First-principles data

Within PBEsol ΔSCF on r²SCAN+rVV10 geometries, a Si atom (bonded to N and 3 C) of intact adsorbed SiMe3(NH2) on bare Cu(111) (coverage 1.14 per nm²) (remark: not checked against measurements; the hole is probably overscreened in this small cell) is found to have a core-level Si 2p3/2 binding-energy shift (relative to Si bonded to N and 3 C in gaseous SiMe3(NH2), after adding the adsorbate-free surface's work function) of -0.06 eV.
Within PBEsol ΔSCF on r²SCAN+rVV10 geometries, a Si atom (bonded to C and 3 Cl, and to O of the surface) of intact adsorbed SiMeCl3 on a-HfO2 (6.7 OH/nm²) (θ = 0.84 nm⁻²) (remark: not checked against measurements; one small patch, and a learned potential made the glass; at best metastable, as a reacted form is lower; a bond of the surface opens) is found to have a core-level Si 2p3/2 binding-energy shift (relative to Si bonded to C and 3 Cl in gaseous SiMeCl3) of -2.01 eV.
Within r²SCAN ΔSCF on r²SCAN+rVV10 geometries, a Si atom (in C4H12NSi; bonded to N and 2 C, and to O of the surface) of reacted SiMe3(NMe2) (split into C4H12NSi (on Al and O) and CH3 (on Al)) on bare a-Al2O3 surface (θ = 0.90 nm⁻²) (remark: not checked against measurements; one small patch, and a learned potential made the glass; other products may be lower) is found to have a Si 2p3/2 core-level shift (CLS) referenced to Si with one N and 3 C neighbors in the free SiMe3(NMe2) molecule of 1.53 eV, an initial-state Si 2p3/2 binding-energy shift referenced to Si with one N and 3 C neighbors in gas-phase (CH3)3SiN(CH3)2 of 2.21 eV and a core-hole screening (final-state) term of the Si 2p3/2 shift relative to Si bonded to N and 3 C in gaseous (CH3)3SiN(CH3)2 of -0.68 eV.
Within HSE06 ΔSCF on r²SCAN+rVV10 geometries, a Si atom (in a molecule with no bond to the surface; bonded to H and 3 N) of intact adsorbed SiH(NMe2)3 on β-Si3N4 (0001) with surface densities of 6.0 nm⁻² for NH2 and 6.0 nm⁻² for NH (θ = 0.67 nm⁻²) (remark: not checked against measurements) is found to have a Si 2p3/2 core-level binding energy shift relative to Si bonded to H and 3 N in SiH(NMe2)3 vapor of -0.44 eV.
A Si atom (in SiH3; bonded to 3 H, and to N of the surface) of the adsorbed product of the step N-H* + SiH3(NiPr2) → N-SiH3* + HNiPr2 on AlN(10-10) with coadsorbed NH2 and H, one on each first-layer Al and N atom, respectively (θ = 1.08 nm⁻²) was studied in HSE06 ΔSCF on r²SCAN+rVV10 geometries (remark: not checked against measurements; the product may have lower forms), where its Si 2p3/2 photoelectron binding-energy shift ΔEb, taking Si bonded to 3 H and N in gaseous SiH3(NiPr2) as zero equals -1.32 eV.
A Si atom (bonded to O and 3 C) of intact adsorbed SiMe3(OH) on Ru(0001), with a quarter layer of O in hcp hollows (2×2) (coverage 0.99 per nm²) was studied in r²SCAN ΔSCF on r²SCAN+rVV10 geometries (remark: not checked against measurements; the hole is probably overscreened in this small cell), where its core-level Si 2p3/2 binding-energy shift (relative to Si bonded to O and 3 C in gaseous SiMe3(OH), after adding the adsorbate-free surface's work function) equals -0.15 eV and its final-state (screening) part of the Si 2p3/2 shift (relative to Si bonded to O and 3 C in gaseous SiMe3(OH), after adding the adsorbate-free surface's work function) equals -1.57 eV.
Within r²SCAN ΔSCF on r²SCAN+rVV10 geometries, a Si atom (in SiH; bonded to H, and to 3 Pt of the surface) of reacted SiH4 (split into SiH (on Pt) and 3 × H (on Pt)) on clean Pt(111) surface (θ = 0.94 nm⁻²) (remark: not checked against measurements; other products may be lower) is found to have a Si 2p3/2 BE shift from Si with 4 bonded H neighbors in SiH4 vapor (WF of the adsorbate-free surface added) of -1.64 eV, an initial-state Si 2p3/2 binding energy shift (vs. Si bound to 4 H in gaseous SiH4, work function of the adsorbate-free surface added) of 2.27 eV and a final-state (FS) term of the Si 2p3/2 CLS (ref. Si bound to 4 H in SiH4 gas, adsorbate-free surface WF added) of -3.91 eV.